DFT results

r²SCAN+U and HSE06 predicts that ZnMnO₅As (Pnma, #62) has an electronic permittivity of 3.59, an ionic permittivity of 6.62, a refractive index of 1.89, a birefringence of 0.270, a reflectance below the gap of 0.095 and an electronic polarisability of 11.2 Å³ per formula unit.
r²SCAN and HSE06 predicts that CaGeIrO₆ (P-31c, #163) has an electronic permittivity of 5.41, an ionic permittivity of 9.37, a refractive index of 2.33, a birefringence of 0.566, a reflectance below the gap of 0.159 and an electronic polarisability of 15.8 Å³ per formula unit.
r²SCAN+U and HSE06 gives YMn₃B₄O₁₂ (R3, #146) an electronic permittivity of 3.99, an ionic permittivity of 6.13, a refractive index of 2.00, a birefringence of 0.097, a reflectance below the gap of 0.111 and an electronic polarisability of 23.6 Å³ per formula unit.
HSE06 gives Ag₂GeO₃ (Cmc2₁, #36) an electronic permittivity of 4.27, a refractive index of 2.07, a birefringence of 0.059, a reflectance below the gap of 0.121 and an electronic polarisability of 10.7 Å³ per formula unit.
HSE06 gives NiO (Fm-3m, #225) an electronic permittivity of 5.11, a refractive index of 2.26, a birefringence of 0.000, a reflectance below the gap of 0.149 and an electronic polarisability of 2.52 Å³ per formula unit. Experiment gives it an electronic permittivity of 5.4, a refractive index of 2.37 (293 K) and a size of the birefringence of 0.003 (at 590 nm, thin layer, single antiferromagnetic domain below Néel temperature, optic axis [111], approximate).
r²SCAN gives K2Zr(NH2)6 (R-3c) an electronic permittivity of 3.20, an ionic permittivity of 18.5, a refractive index of 1.79, a birefringence of 0.043, a reflectance below the gap of 0.080 and an electronic polarisability of 20.1 Å³ per formula unit.
r²SCAN gives alpha-AlLi₃H₆ an electronic permittivity of 3.47, an ionic permittivity of 5.51, a refractive index of 1.86, a birefringence of 0.029, a reflectance below the gap of 0.091 and an electronic polarisability of 9.34 Å³ per formula unit.
HSE06 predicts that BiAg₃S₃ (R3c, #161) has an electronic permittivity of 7.73, a refractive index of 2.78, a birefringence of 0.101, a reflectance below the gap of 0.222 and an electronic polarisability of 26.4 Å³ per formula unit.
r²SCAN and HSE06 predicts that orthorhombic Ta₂CuO₆ (Pmmm, #47) has an electronic permittivity of 4.90, an ionic permittivity of 61.5, a refractive index of 2.21, a birefringence of 0.136, a reflectance below the gap of 0.143 and an electronic polarisability of 14.3 Å³ per formula unit.
HSE06 predicts that TiGaLaO₅ (C2/c, #15) has an electronic permittivity of 4.33, a refractive index of 2.08, a birefringence of 0.068, a reflectance below the gap of 0.123 and an electronic polarisability of 12.8 Å³ per formula unit.
r²SCAN and r²SCAN+rVV10 predicts that Al₃AsSe₃ (Cm, #8) has an electronic permittivity of 6.07, an ionic permittivity of 2.58, a refractive index of 2.46, a birefringence of 0.026, a reflectance below the gap of 0.178 and an electronic polarisability of 25.4 Å³ per formula unit.
r²SCAN and HSE06 predicts that β-MnSe has an electronic permittivity of 5.39, an ionic permittivity of 2.43, a refractive index of 2.32, a birefringence of 0.000, a reflectance below the gap of 0.158 and an electronic polarisability of 7.06 Å³ per formula unit. Measurements on MnSe (Fm-3m) find a refractive index of 2.83 (extrapolated to infinite wavelength). Measurements on MnSe (α, Fm-3m) find an electronic permittivity of 8 (between 0.1 and 1.0 eV, infrared reflectivity dispersion analysis).